Simulation summary

silver tetrathioarsenate in Pmn2<sub>1</sub> was studied in r2SCAN shifted to the HSE06 gap, where its theoretical absorption edge offset above E<sub>g</sub> equals 0.10 eV, its energy at which direct absorption first reaches 10 per micrometre equals 2.45 eV, its direct optical absorption coefficient α at λ = 589 nm equals 5.7 per μm and its ideal solar cell efficiency for a 0.5 μm thick absorber with direct absorption only equals 28.0 %.

BaCa<sub>2</sub>As<sub>2</sub> in P-3m1 was studied in r2SCAN+rVV10 shifted to the HSE06 gap, where its ordinary refractive index at 589 nm equals 3.00 and its c-axis refractive index at 589 nm equals 2.94.